First-principles data

- gas-phase dissociation PF5⁺ (in loosely held pieces) → PF4⁺ + F: ωB97M-V//ωB97X-D3(BJ) (remark: not checked against measurements) dissociation energy at 0 K 0.11 eV
- amorphous SiO2 on rutile SnO2(101), Sn atom (bonded to 6 O at 2.04 to 2.09 Å; 6.5 Å into the rutile SnO2 from the interface) in a stack: r²SCAN ΔSCF on HSE06 geometries (remark: atoms' shifts narrowly missed their lab check; one small model of the interface) core-level Sn 3d binding-energy shift (relative to the mean line inside the rutile SnO2) -0.09 eV
- non-crystalline In–Ga–Zn oxide with [In]:[Ga]:[Zn] = 2:1:3, O atom (bonded to 1 Ga and 3 Zn; 2.81 Å from the defect) at an O vacancy (charge +2; the missing O was bonded to 1 In, 1 Ga and 2 Zn; nearest metals Zn at 1.8 Å, In at 2.1 Å, Zn at 2.5 Å, Ga at 2.7 Å and Zn at 3.1 Å): LAK on r²SCAN geometries (remark: such values missed their lab check; a learned potential made the glass; includes a lasting rearrangement of the glass) quadrupole coupling C_Q of ¹⁷O 2.85 MHz
- alpha-cristobalite SiO₂ (101) surface, single silanol coverage 4.9 /nm², reaction O-InMe2* + H2O + H2O → O-InMe(OH)* + CH4 + H2O (co-reactant's ligand exchange; following O-H* + InMe3 → O-InMe2* + CH4; the grafted In is bonded to one O and one OH of the surface), surface supercell of 1.63 nm²: transition-state theory on ωB97M-V//r²SCAN+rVV10 with a CCSD(T) cluster correction (remark: r2SCAN+rVV10 missed its lab check on barriers) log10 of the rate constant of crossing the barrier in s⁻¹ (from the adsorbed state, 100 °C) -3.9, log10 of the rate constant of crossing the barrier in s⁻¹ (from the adsorbed state, 200 °C) -0.3, log10 of the rate constant of crossing the barrier in s⁻¹ (from the adsorbed state, 300 °C) 2.0, log10 of the rate constant of crossing the barrier in s⁻¹ (from the adsorbed state, 400 °C) 3.6